Calculated properties

According to optB88-vdW, bismuth on the iridium site in Ca4IrO6 in R-3c, #167 (1 in 4) (remark: doubtful: it includes the strain energy of another functional's geometry) has a substitutional energy of 1.8 eV.
At the HSE12 level, phosphorus on the antimony site in FrNa2SbS4 in I-42m, #121 (1 in 4) shows a computed largest eigenvalue gap in the neighborhood of the Fermi level of 3.570 eV and a computed E_LUMO − E_HOMO of 3.570 eV.